{"compound": "Nb2Rh2InSb", "space_group": "I-42d", "method": "rVV10", "calculated smallest direct gap [eV]": 0.240}
{"compound": "CoCl3 (cobaltic chloride)", "space_group": "C2/m", "method": "rVV10", "calculated smallest direct gap [eV]": 1.069}
{"compound": "SnCsFBr2 (010)", "space_group": "P2_1/m", "system": "13.1 Å film", "method": "r²SCAN", "remark": "doubtful: the cells may differ in a second way, such as a distortion that only some of them made, so their differences needn't come from the stated change", "calculated smallest direct gap [eV]": 3.369}
{"compound": "LiBa2CuP2", "space_group": "P-6m2", "system": "(11-20) surface, 4.3 Å film", "method": "LDA", "calculated smallest direct gap [eV]": 0.541}
{"compound": "AuK5Cl4", "space_group": "C2/m", "method": "HSE", "calculated smallest direct gap [eV]": 3.936}
{"compound": "SnCsS3", "space_group": "P-1", "measured": "band gap = 2.44 eV (triclinic)", "method": "HSE", "calculated smallest direct gap [eV]": 2.947}
{"compound": "Mg2Pb3S3Se2", "space_group": "R-3m", "system": "(11-20) surface, 6.0 Å film", "method": "EV93", "calculated smallest direct gap [eV]": 0.536}
{"compound": "BiSb3Se4Te2", "space_group": "Cm", "system": "sheet, 1 layer", "method": "HSE06@PBE", "calculated smallest direct gap [eV]": 1.486}